Calculated properties

At the DFT-PBEsol level, a neutral Hf vacancy in Co₆Hf₂Si₆Zr (C2/m) (30-site supercell, all Δμ = 0 relative to the elemental phases) shows an energy of formation of 4.21 eV. According to DFT-PBEsol, BrClO₈Sb₄Yb₂ (I4/mmm) has a cell volume per atom of 15.2 Å3/atom. According to DFT-PBEsol, the HgNa₄P₂ (112̄0) surface (R3̄m) (9.9-Å-thick slab) has a CBM depth below vacuum of 2.74 eV. At the DFT-PBEsol level, Ga₂Ru₈TaZr₅ (P2/m) shows a cell volume per atom of 15.8 Å3/atom. According to DFT-r2SCAN, the MoTa₂W₂ (112̄0) surface (R3̄m) (9.0-Å-thick slab) has a surface energy σ of 3.04 J/m2. According to DFT-PBEsol, a neutral Pd interstitial in YAgPd6O8 (Pm-3) (32-atom cell, from the pure elements) has an energy of formation of 3.30 eV. According to DFT-r2SCAN, Sn substituting for Ga in InGaAl2P4 (P2221) (1 in 4) has a cell length a of 5.624 angstrom, a lattice constant b of 11.14 angstrom, a length of lattice vector c of 5.621 angstrom, an average distance from the dopant site to its 4 nearest neighbors of 2.544 angstrom and a relative change in volume per atom of 1.599 %. At the SCAN+rVV10 level, TiMnGaC (P-6m2) shows a N(E) within ~0.4 eV of EF of 0.602 states/eV per atom, a spin polarization P close to the Fermi level of 0.34 % and a largest local magnetic moment (spin contribution) of 2.336 μB. At the DFT-r2SCAN level, LuPo₆Rb₃Sc₂ (C2/m) shows a transverse sound velocity vt of the polycrystalline aggregate of 1.617 km s⁻¹ and an elastic Debye temperature θD of 159.4 K. At the DFT-PBEsol level, AlNb₅W₄ (P4/mmm) shows a minimum optical phonon frequency ω_min at the Γ point (imaginary modes negative) of 53.46 cm^-1. At the LAK level, La₂N₂Pt (Fmmm) (remark: doubtful: so small a gap may close between the k-points) shows a calculated band gap of 0.08 eV. According to r²SCAN+rVV10, a neutral In vacancy in Sc3In3Al2N8 (P3m1) (32-atom cell) has a net μ_spin per cell of 3 μB and a largest local magnetic moment (spin contribution) of 0.649 μB. According to DFT-PBEsol, O₆Sc₃V (R3̄) has an enthalpy of formation of -3.29 eV per atom. At the PBEsol+DMFT level, the Co₄Pt₃ (001) surface (I4/mmm) (12.5-Å-thick slab) shows a largest lasting magnetic moment of any d shell in the paramagnetic regime of 1.267 μB, a maximum short-time (τ = 0) d-shell moment of 1.786 μB and a QP mass enhancement of 3.021. According to DFT-r2SCAN, a Mg-for-Cu substitution in CrCu₂GaO₄ (C2/m) (1 out of 8) has a cell length a of 5.125 angstrom, a lattice constant b of 2.979 angstrom, a length of lattice vector c of 11.50 angstrom, an average distance from the dopant site to its 2 nearest neighbors of 1.925 angstrom and a relative change in volume per atom of 1.084 %. According to DFT-PBEsol, Mg substituting for In (next to 1 Al, 5 In and 8 Pd) in Pd4In3Al (P4/mmm) (1 in 12) has a N(E) within ~0.4 eV of EF of 0.321 states/eV per atom. According to DFT-PBEsol, a B-for-Zn substitution in MgO₈Sc₄Zn (R3m) (1 out of 4) has a substitution energy of 1.43 eV. At the vdW-DF2 level, the AgSnTe₃Y (110) surface (P2₁/m) (7.6-Å-thick slab) shows an ionization energy of 5.22 eV. According to DFT-r2SCAN, a neutral Cu-on-Pt antisite in HfPtPdCu (I-4m2) (32-atom cell) has a N(E) within ~0.4 eV of EF of 0.344 states/eV per atom. At the rev-vdW-DF2 level, a (001)-oriented film of Ba₄InO (film thickness ~9 Å, plane indexed on the ordered lattice, Pb replacing the outermost Ba atoms) (remark: doubtful: the pseudopotential, basis or grid may have caused an error) shows an E_vac − EF of 2.53 eV. According to DFT (LDA), a neutral O vacancy in a sheet of CaCl₂O₂Pb₂ (35 atoms per supercell) has a CBM depth below vacuum of 3.73 eV. According to r²SCAN+SOC, the (10-11) surface of Mg2Sc2Ag3 (R-3m) (8.1 Å film) has an E_vac − EF of 3.52 eV. At the r²SCAN+D3(BJ) level, BiOS₂Sb (Cm) (remark: doubtful: it includes the strain energy of another functional's geometry) shows a mixing enthalpy with respect to C2/m Bi₂OS₂ and C2/m Sb₂OS₂ of -4.272 meV atom⁻¹. At the DFT (LDA) level, C₃Cr₂Ta₂ (C2/m) shows a N(E) within ~0.2 eV of EF of 0.484 states/eV per atom. According to DFT-PBEsol, the (11-20) surface of InB3N4 (P3m1) (6.9 Å film) has a CBM depth below vacuum of 4.70 eV. At the r²SCAN+SOC level, the AlGa₂Zr (100) surface (I4̄m2) (3.9-Å-thick slab) shows a surface energy σ of 1.66 J/m2. At the DFT-HSE06 level, a neutral Ti-on-Nb antisite in HfNbTi3C5 (R3m) (40-atom cell, from the pure elements) (remark: doubtful: it includes the strain energy of another functional's geometry) shows an energy of formation of -0.58 eV. According to v2-sregTM, a vanadium-for-Ta substitution in a sheet of Hf₂S₃Se₃Ta (25% V doping) (remark: doubtful) has an E_vac − EF of 5.14 eV. At the WC level, Cu₂HPS₄ (P1) shows a calculated band gap of 1.28 eV. According to HSE12, the rutile F₂Mg (100) surface (P4₂/mnm) (13.9-Å-thick slab) has a CBM depth below vacuum of 2.28 eV. According to DFT-HSE06, CrMo₂N₄V (P6̄m2) has a calculated band gap of 0.00 eV. At the r²SCAN+rVV10 level, Mn₂TiV₆ (C2/m) shows a cell volume per atom of 12.7 Å3/atom.